Relaxed structures from a DFT study of Na on Ga's site at the perfect basal screw dislocation in GaN (P63mc)

They can include metastable forms and reference structures, such as a clean host or a free molecule. Learned potentials proposed many of the starting structures, and made any amorphous part.

The defect in the dipole's cell (Ga287N288Na, net moment 2 μB), relaxed in r2SCAN:
576
Lattice="16.6421 -15.5336 1.5917 16.5744 15.5336 -1.592 0 0 12.7345" pbc="T T T"
N 23.27 7.441 -0.667
Ga 23.278 5.487 -0.562
Ga 10.365 8.084 -0.635
N 12.206 7.453 -0.479
Ga 21.433 8.092 -0.505
N 21.434 10.045 -0.49
Ga 12.207 10.669 -0.496
N 21.429 4.877 -0.388
Ga 12.221 5.501 -0.419
N 17.739 7.458 -0.403
Ga 15.899 8.092 -0.399
N 15.9 10.04 -0.406
Ga 17.739 10.682 -0.398
N 15.906 4.865 -0.311
Ga 17.741 5.509 -0.317
N 17.734 12.631 -0.326
Ga 15.896 13.268 -0.307
N 12.205 2.263 -0.183
Ga 21.387 2.932 -0.226
N 17.725 2.274 -0.129
Ga 15.892 2.915 -0.142
N 15.928 -0.317 0.14
Ga 17.755 0.327 0.116
Ga 29.748 2.905 0.14
N 21.445 -0.319 0.207
Ga 12.239 0.317 0.183
N 3.865 2.276 0.203
N 17.767 -2.903 0.323
Ga 15.928 -2.267 0.301
Ga 23.255 0.341 0.286
N 12.244 -2.919 0.393
Ga 21.457 -2.273 0.416
N 10.429 -0.324 0.38
Ga 10.412 -2.27 0.537
Ga 23.307 -4.85 0.648
N 23.297 -2.893 0.618
N 25.849 2.123 0.607
Ga 7.612 2.903 0.556
N 7.616 4.854 0.605
N 10.402 -5.504 0.664
Ga 26.044 5.541 0.672
N 27.009 -5.495 0.926
Ga 6.697 -4.84 0.946
N 9.432 7.444 0.943
Ga 24.191 8.107 0.907
N 6.688 -2.886 0.968
Ga 27.014 -2.265 1.035
N 24.212 4.844 1.028
Ga 9.445 5.49 0.96
N 20.5 7.463 1.103
Ga 13.136 8.087 1.119
N 13.137 10.036 1.099
Ga 20.504 10.682 1.117
N 28.842 -2.915 1.192
Ga 4.853 -2.267 1.175
N 27.022 -0.295 1.173
N 9.394 2.249 1.242
Ga 24.121 2.891 1.175
N 13.149 4.86 1.197
Ga 20.499 5.517 1.204
N 14.975 7.453 1.192
Ga 18.661 8.097 1.182
N 18.663 10.046 1.186
Ga 14.975 10.677 1.185
Ga 6.645 0.351 1.317
N 18.663 4.872 1.282
Ga 14.983 5.503 1.267
N 14.971 12.626 1.268
Ga 18.658 13.27 1.273
N 4.838 -0.316 1.388
N 32.539 -0.319 1.445
Ga 28.85 0.335 1.383
N 20.467 2.275 1.405
Ga 13.136 2.912 1.399
Ga 18.641 2.922 1.443
Ga 1.149 0.33 1.474
N 14.969 2.271 1.465
N 15.029 -13.263 1.727
Ga 18.683 -12.612 1.745
N 18.683 -0.316 1.733
Ga 14.998 0.322 1.714
N 13.175 -0.322 1.79
Ga 20.506 0.336 1.752
N 28.799 2.277 1.752
Ga 4.797 2.926 1.834
N 18.701 -10.661 1.907
Ga 15.017 -10.034 1.917
N 15.008 -2.906 1.908
Ga 18.689 -2.268 1.907
N 13.19 -10.678 1.993
Ga 20.536 -10.022 1.993
N 15.013 -8.079 1.994
Ga 18.695 -7.44 2.005
N 18.697 -5.488 1.997
Ga 15.009 -4.856 1.995
N 20.528 -2.904 2.006
Ga 13.169 -2.272 1.957
N 24.277 -0.308 2.02
Ga 9.445 0.319 1.963
N 6.593 2.244 2.02
Ga 26.994 2.956 1.993
N 20.536 -8.072 2.09
Ga 13.173 -7.438 2.065
N 13.173 -5.489 2.084
Ga 20.536 -4.857 2.067
N 9.462 -2.905 2.171
Ga 24.24 -2.256 2.222
N 26.993 4.877 2.222
Ga 6.665 5.488 2.186
N 9.443 -8.04 2.28
Ga 24.237 -7.449 2.294
N 24.242 -5.492 2.26
Ga 9.472 -4.859 2.266
N 7.625 -5.475 2.52
Ga 26.079 -4.854 2.504
N 23.261 7.452 2.52
Ga 10.367 8.083 2.548
N 26.067 -2.897 2.585
Ga 7.64 -2.254 2.55
N 10.391 4.851 2.592
Ga 23.264 5.502 2.618
N 12.207 7.45 2.704
Ga 21.426 8.098 2.682
N 21.432 10.049 2.695
Ga 12.211 10.67 2.685
N 3.922 -2.9 2.767
Ga 29.777 -2.265 2.806
N 7.687 -0.309 2.759
Ga 26.038 0.341 2.787
N 23.161 2.242 2.826
Ga 10.38 2.907 2.831
N 21.422 4.878 2.798
Ga 12.221 5.5 2.764
N 17.738 7.459 2.781
Ga 15.898 8.092 2.784
N 15.9 10.042 2.776
Ga 17.739 10.682 2.786
N 15.905 4.865 2.873
Ga 17.74 5.51 2.868
N 17.735 12.632 2.857
Ga 15.896 13.268 2.876
N 2.08 -0.315 3.041
N 29.779 -0.316 2.964
Ga 3.903 0.341 3.028
Ga 31.609 0.325 3.049
N 12.206 2.263 3.001
Ga 15.891 2.915 3.043
Ga 21.373 2.931 2.973
N 17.723 2.274 3.057
N 17.769 -13.258 3.318
Ga 15.937 -12.615 3.321
N 15.926 -0.317 3.323
Ga 17.753 0.327 3.3
N 21.436 -0.324 3.393
Ga 12.24 0.317 3.367
N 3.867 2.276 3.387
Ga 29.751 2.92 3.354
N 15.945 -10.666 3.498
Ga 17.777 -10.024 3.505
N 17.766 -2.903 3.506
Ga 15.927 -2.268 3.484
Ga 23.242 0.338 3.477
N 21.466 -10.657 3.586
Ga 12.259 -10.026 3.6
N 17.774 -8.074 3.591
Ga 15.933 -7.442 3.583
N 15.934 -5.491 3.588
Ga 17.771 -4.855 3.58
N 12.245 -2.912 3.577
Ga 21.455 -2.276 3.599
N 10.429 -0.322 3.564
N 25.989 2.256 3.561
N 12.238 -8.075 3.665
Ga 21.465 -7.445 3.696
N 21.468 -5.491 3.675
Ga 12.245 -4.858 3.679
Ga 10.411 -2.268 3.721
Ga 7.613 2.904 3.739
Ga 10.399 -7.431 3.837
Ga 23.306 -4.854 3.829
N 23.293 -2.897 3.8
N 7.616 4.854 3.789
Ga 26.048 5.505 3.848
N 23.303 -8.091 3.864
N 10.405 -5.481 3.853
N 27.013 -5.498 4.107
Ga 6.697 -4.839 4.133
Ga 9.446 5.489 4.144
N 9.433 7.443 4.127
Ga 24.2 8.095 4.087
N 6.689 -2.886 4.154
Ga 27.021 -2.267 4.219
N 24.218 4.857 4.197
Ga 24.213 2.908 4.269
N 20.498 7.464 4.289
Ga 13.136 8.085 4.302
N 13.139 10.033 4.281
Ga 20.503 10.683 4.303
N 28.852 -2.916 4.37
Ga 4.853 -2.267 4.359
N 27.036 -0.323 4.354
N 9.396 2.25 4.426
N 13.149 4.86 4.381
Ga 20.497 5.517 4.39
N 14.976 7.453 4.376
Ga 18.659 8.098 4.367
N 18.663 10.047 4.37
Ga 14.977 10.675 4.369
Ga 6.647 0.352 4.5
N 18.662 4.872 4.467
Ga 14.983 5.503 4.451
N 14.976 12.624 4.452
Ga 18.659 13.27 4.457
N 4.84 -0.316 4.571
N 32.537 -0.317 4.624
Ga 28.85 0.323 4.571
N 14.969 2.271 4.65
N 20.457 2.272 4.597
Ga 13.136 2.912 4.584
Ga 18.637 2.922 4.631
Ga 1.15 0.33 4.656
N 15.005 -13.262 4.894
Ga 18.686 -12.61 4.928
N 18.678 -0.318 4.918
Ga 14.998 0.322 4.898
Ga 20.5 0.334 4.936
N 28.819 2.267 4.938
N 13.175 -0.321 4.975
Ga 4.801 2.927 5.016
N 18.702 -10.66 5.091
Ga 15.019 -10.028 5.1
N 15.007 -2.908 5.092
Ga 13.169 -2.27 5.142
Ga 18.686 -2.269 5.091
Ga 9.446 0.321 5.147
Ga 27.002 2.921 5.126
N 13.184 -10.669 5.171
Ga 20.537 -10.022 5.177
N 15.01 -8.077 5.176
Ga 13.169 -7.444 5.248
Ga 18.695 -7.44 5.189
N 18.696 -5.489 5.181
Ga 15.009 -4.858 5.179
N 20.524 -2.907 5.189
N 24.285 -0.318 5.19
N 6.596 2.245 5.203
N 20.535 -8.073 5.273
N 13.172 -5.495 5.265
Ga 20.535 -4.86 5.25
N 9.461 -8.08 5.442
N 24.242 -5.501 5.44
N 9.461 -2.9 5.357
Ga 24.244 -2.266 5.399
N 27.001 4.857 5.39
Ga 6.666 5.488 5.371
Ga 24.237 -7.455 5.476
Ga 9.471 -4.849 5.455
N 7.631 -5.486 5.703
Ga 26.079 -4.864 5.685
Ga 7.639 -2.251 5.736
N 23.267 7.447 5.701
Ga 10.366 8.081 5.733
N 26.067 -2.914 5.764
N 10.391 4.852 5.777
Ga 23.272 5.495 5.795
N 7.687 -0.308 5.944
Ga 26.055 0.319 5.944
Ga 12.221 5.5 5.949
N 12.208 7.451 5.888
Ga 21.431 8.096 5.864
N 21.434 10.047 5.878
Ga 12.213 10.662 5.868
N 3.922 -2.899 5.951
Ga 29.782 -2.273 5.988
N 23.196 2.234 5.97
Ga 10.379 2.908 6.016
N 21.431 4.874 5.978
N 17.738 7.458 5.966
Ga 15.898 8.091 5.968
N 15.901 10.039 5.96
Ga 17.739 10.681 5.97
N 17.737 12.63 6.041
N 29.786 -0.325 6.145
Ga 21.402 2.925 6.141
N 15.906 4.864 6.058
Ga 17.74 5.509 6.053
Ga 15.898 13.266 6.06
N 2.08 -0.315 6.222
Ga 3.904 0.341 6.211
Ga 31.613 0.323 6.234
N 12.206 2.264 6.185
N 17.722 2.273 6.244
Ga 15.89 2.915 6.228
N 17.763 -13.258 6.495
Ga 15.931 -12.616 6.499
N 15.925 -0.318 6.508
Ga 17.752 0.326 6.485
Ga 29.758 2.913 6.542
N 21.438 -0.327 6.57
Ga 12.24 0.319 6.551
Ga 23.247 0.332 6.641
N 3.87 2.276 6.567
N 15.941 -10.667 6.678
Ga 17.776 -10.024 6.688
N 17.766 -2.904 6.691
Ga 15.926 -2.269 6.669
N 10.43 -0.321 6.748
N 26.005 2.242 6.685
N 21.468 -10.656 6.77
Ga 12.259 -10.029 6.791
N 12.241 -8.079 6.849
N 17.772 -8.074 6.774
Ga 15.931 -7.441 6.768
N 15.934 -5.491 6.772
Ga 17.771 -4.855 6.764
N 12.245 -2.916 6.761
Ga 21.455 -2.28 6.779
Ga 21.465 -7.447 6.879
N 21.466 -5.495 6.858
Ga 12.244 -4.864 6.862
Ga 10.412 -2.265 6.906
Ga 7.612 2.904 6.924
N 23.304 -8.091 7.049
Ga 10.4 -7.447 7.015
N 10.403 -5.495 7.033
Ga 23.304 -4.864 7.008
N 23.289 -2.913 6.972
N 7.616 4.854 6.974
Ga 26.059 5.489 7.031
N 27.012 -5.5 7.293
Ga 6.7 -4.845 7.317
N 6.689 -2.89 7.338
Ga 9.445 5.49 7.328
N 9.433 7.443 7.312
Ga 24.204 8.086 7.271
Ga 27.024 -2.292 7.39
Ga 24.237 2.9 7.414
N 24.225 4.846 7.374
Ga 4.853 -2.268 7.544
N 27.042 -0.351 7.514
N 20.5 7.46 7.47
Ga 13.136 8.086 7.488
N 13.138 10.034 7.469
Ga 20.504 10.682 7.486
N 28.856 -2.928 7.551
N 9.394 2.25 7.61
N 13.148 4.86 7.566
Ga 14.983 5.503 7.635
Ga 20.504 5.514 7.569
N 14.976 7.452 7.56
Ga 18.661 8.096 7.55
N 18.664 10.045 7.554
Ga 14.979 10.672 7.554
N 14.979 12.618 7.636
Ga 18.658 13.269 7.642
Ga 6.645 0.352 7.685
N 18.668 4.87 7.65
N 4.838 -0.317 7.756
N 32.543 -0.32 7.806
Ga 1.153 0.33 7.838
Ga 28.855 0.306 7.756
N 14.968 2.271 7.834
N 20.475 2.269 7.772
Ga 13.135 2.913 7.768
Ga 18.646 2.92 7.811
N 15.013 -13.263 8.073
Ga 18.691 -12.61 8.106
N 18.683 -0.318 8.101
Ga 14.998 0.322 8.082
Ga 20.507 0.33 8.117
N 28.832 2.248 8.117
N 13.175 -0.322 8.158
Ga 4.798 2.927 8.201
N 18.703 -10.659 8.272
Ga 15.018 -10.028 8.286
N 15.007 -2.908 8.276
Ga 13.169 -2.271 8.326
Ga 18.689 -2.269 8.275
Ga 9.445 0.321 8.331
Ga 27.022 2.893 8.267
N 13.183 -10.675 8.357
Ga 20.538 -10.022 8.36
N 15.009 -8.077 8.36
Ga 13.167 -7.447 8.435
Ga 18.696 -7.439 8.372
N 13.171 -5.497 8.448
N 18.697 -5.488 8.364
Ga 15.008 -4.859 8.363
Ga 20.536 -4.859 8.434
N 20.528 -2.906 8.374
N 24.251 -0.36 8.355
N 6.593 2.245 8.388
N 20.536 -8.073 8.457
N 9.461 -2.903 8.539
N 9.465 -8.094 8.619
N 24.242 -5.495 8.627
Ga 9.472 -4.853 8.636
Ga 24.23 -2.294 8.574
N 26.997 4.825 8.582
Ga 6.665 5.489 8.555
Ga 24.237 -7.452 8.661
N 7.633 -5.493 8.886
Ga 26.081 -4.86 8.872
Ga 7.639 -2.253 8.918
N 23.267 7.437 8.882
Ga 10.366 8.083 8.917
N 26.068 -2.905 8.952
N 10.39 4.852 8.961
Ga 23.282 5.484 8.977
Ga 21.433 8.092 9.046
N 3.921 -2.901 9.135
N 7.686 -0.309 9.126
Ga 26.019 0.23 9.066
Ga 12.221 5.5 9.133
N 12.207 7.451 9.072
N 17.739 7.457 9.149
N 15.901 10.038 9.145
N 21.435 10.044 9.061
Ga 12.209 10.67 9.052
Ga 29.786 -2.28 9.169
N 23.208 2.227 9.153
Ga 10.379 2.908 9.2
N 15.907 4.864 9.241
N 21.435 4.873 9.161
Ga 17.742 5.508 9.235
Ga 15.899 8.09 9.152
Ga 17.739 10.682 9.154
N 17.734 12.631 9.225
Ga 15.894 13.268 9.245
N 29.796 -0.345 9.32
Ga 21.396 2.929 9.322
N 2.078 -0.315 9.408
Ga 3.901 0.341 9.396
Ga 31.615 0.328 9.413
N 12.205 2.263 9.369
N 17.725 2.273 9.423
Ga 15.892 2.915 9.41
N 17.78 -13.258 9.672
Ga 15.953 -12.611 9.672
N 15.927 -0.318 9.691
Ga 12.239 0.317 9.735
Ga 17.755 0.326 9.668
N 25.827 2.106 9.655
Ga 29.79 2.909 9.73
N 21.442 -0.324 9.757
Ga 23.255 0.324 9.82
N 3.866 2.276 9.753
N 15.946 -10.662 9.859
Ga 17.778 -10.022 9.871
Ga 17.771 -4.855 9.948
N 12.245 -2.915 9.943
N 17.768 -2.903 9.875
Ga 15.927 -2.268 9.852
N 10.429 -0.323 9.932
N 21.467 -10.656 9.954
Ga 12.256 -10.039 9.986
N 12.237 -8.084 10.032
N 17.775 -8.072 9.957
Ga 15.933 -7.442 9.951
N 15.935 -5.491 9.955
N 21.467 -5.492 10.043
Ga 12.244 -4.862 10.045
Ga 21.455 -2.277 9.965
Ga 21.465 -7.445 10.064
Ga 10.411 -2.268 10.09
Ga 7.611 2.904 10.107
N 23.304 -8.089 10.233
Ga 10.399 -7.444 10.195
N 10.405 -5.493 10.213
Ga 23.305 -4.858 10.198
N 23.293 -2.903 10.169
N 7.615 4.854 10.157
Ga 26.065 5.495 10.24
N 27.012 -5.497 10.478
Ga 6.7 -4.845 10.498
N 6.689 -2.89 10.52
Ga 9.445 5.49 10.512
N 9.432 7.444 10.495
Ga 24.201 8.092 10.451
Ga 27.024 -2.259 10.581
N 24.222 4.83 10.565
N 28.85 -2.914 10.738
Ga 4.853 -2.268 10.727
N 27.038 -0.287 10.706
Ga 24.157 2.898 10.663
N 13.149 4.86 10.749
N 14.975 7.454 10.744
N 20.501 7.461 10.652
Ga 13.135 8.088 10.671
Ga 18.662 8.096 10.733
N 13.136 10.038 10.652
N 18.664 10.045 10.737
Ga 14.977 10.673 10.737
Ga 20.504 10.68 10.668
N 9.394 2.25 10.793
N 18.667 4.871 10.833
Ga 14.983 5.503 10.818
Ga 20.504 5.515 10.753
N 14.975 12.618 10.821
Ga 18.658 13.269 10.825
N 4.838 -0.318 10.94
Ga 28.893 0.328 10.934
Ga 6.645 0.351 10.868
N 32.533 -0.318 10.996
Ga 1.146 0.33 11.026
N 14.969 2.271 11.016
N 20.472 2.272 10.951
Ga 13.136 2.912 10.951
Ga 18.644 2.922 10.993
N 15.056 -13.261 11.232
Ga 18.684 -12.612 11.295
N 13.175 -0.322 11.342
N 18.685 -0.316 11.285
Ga 14.998 0.321 11.265
Ga 20.509 0.335 11.302
N 29.019 2.184 11.266
Ga 4.797 2.927 11.385
N 13.185 -10.668 11.545
N 18.702 -10.661 11.457
Ga 15.015 -10.029 11.47
Ga 20.536 -10.022 11.545
N 15.014 -8.076 11.542
N 18.698 -5.488 11.549
Ga 15.009 -4.858 11.546
N 15.008 -2.907 11.459
Ga 13.169 -2.273 11.51
Ga 18.689 -2.268 11.459
Ga 9.445 0.32 11.514
Na 26.983 2.895 11.485
N 20.536 -8.072 11.642
Ga 13.172 -7.444 11.616
Ga 18.695 -7.439 11.557
N 13.173 -5.492 11.628
Ga 20.536 -4.857 11.619
N 20.528 -2.903 11.559
N 24.279 -0.314 11.558
N 6.593 2.244 11.571
N 9.461 -2.907 11.722
Ga 6.665 5.489 11.738
N 9.453 -8.073 11.787
Ga 24.237 -7.449 11.846
N 24.244 -5.491 11.812
Ga 9.473 -4.86 11.822
Ga 24.239 -2.267 11.766
N 26.977 5.062 11.822
N 7.628 -5.487 12.07
Ga 26.081 -4.853 12.054
N 26.07 -2.892 12.134
Ga 7.641 -2.254 12.101
N 10.39 4.852 12.144
N 3.921 -2.901 12.318
N 7.687 -0.31 12.309
Ga 26.042 0.288 12.3
Ga 29.78 -2.278 12.363
N 23.193 2.249 12.355
Ga 10.379 2.908 12.383
N 29.786 -0.349 12.538
N 2.078 -0.315 12.592
Ga 3.901 0.341 12.579
Ga 31.603 0.328 12.606
N 17.767 -13.259 12.865
Ga 15.93 -12.624 12.869
N 15.943 -10.67 13.045
N 21.466 -10.656 13.138
Ga 17.774 -10.027 13.055
N 17.773 -8.075 13.141
Ga 15.931 -7.443 13.136
N 15.934 -5.491 13.139
Ga 17.771 -4.854 13.132
Ga 12.237 -10.025 13.177
N 12.257 -8.057 13.215
Ga 21.466 -7.444 13.247
N 21.47 -5.489 13.226
Ga 12.24 -4.871 13.229
N 23.304 -8.089 13.416
Ga 10.398 -7.474 13.382
